Computed values

At the HSE06 level, SrSc2SnO6 [No. 146] (at 4 gigapascals) shows a calculated energy gap of 5.00 eV.

At the LDA level, SrB2C2 [I4/mcm] shows a calculated energy gap of 0.22 eV.

At the HISS level, Mn2Co3Ga [No. 65] (remark: doubtful: it relaxed to a cell whose proportions differ from the given one's by over 8%) shows a calculated energy gap of 0.00 eV.

At the HISS level, Ge5S4Te [No. 166] shows a calculated energy gap of 0.50 eV.

At the HISS+SOC level, PdIn2 [No. 140] shows a calculated energy gap of 0.00 eV.

At the HSE06 level, Hf2Cd [I4/mmm] (on the lattice of Hf2Sb) shows a calculated energy gap of 0.00 eV.

According to HSE06, MgBeSn2As4 [I-4] has a calculated energy gap of 1.25 eV.

According to PBEsol, KLiTa2O6 [Fm-3m] has a calculated energy gap of 2.18 eV.

At the HSE06 level, LuSc5N6 [No. 164] shows a calculated energy gap of 0.86 eV.

According to HISS, TaAgCu4 [No. 216] has a calculated energy gap of 0.00 eV.

At the r2SCANh level, K2HgSe [No. 225] shows a calculated energy gap of 2.63 eV.

At the HSE06 level, Li2AlIrO4 [No. 10] shows a calculated energy gap of 3.31 eV.

At the HSE06 level, MoFeIr2 [No. 119] shows a calculated energy gap of 0.00 eV.

According to PBEsol, SrSnSeO6 [No. 149] has a calculated energy gap of 2.35 eV.

At the LDA level, HfZrTi2S8 [P3m1] (-2% uniaxial strain along [11-20]) shows a calculated energy gap of 0.00 eV.

At the HISS level, RbNaZnO2 [No. 107] shows a calculated energy gap of 3.80 eV.

At the HSE12s level, WRuCu2 [No. 119] shows a calculated energy gap of 0.00 eV.

According to PBEsol, BaCaS2 [R-3m] has a calculated energy gap of 1.92 eV.

At the HSE06 level, Cs2PbSb2 [No. 72] shows a calculated energy gap of 0.91 eV.

According to LC-ωPBE, ferroelectric LN (+1% (0001) biaxial strain) has a calculated energy gap of 10.49 eV. When unstrained LiNbO3 (trigonal, R3c) is measured, the band gap is 4.2 eV (single crystal).

At the PBE0 level, W2SO5 [No. 99] shows a calculated energy gap of 2.32 eV.

According to PBEsol, SrLaRh2N2 [No. 115] has a calculated energy gap of 0.00 eV.

At the r2SCAN level, Zr2CoNi [No. 11] (+0.5% (001) biaxial strain) shows a calculated energy gap of 0.00 eV.

At the HSE06 level, In6NP2As3 [No. 156] ((0001)-plane biaxial strain: +2%, cell clamped out of plane) shows a calculated energy gap of 0.00 eV.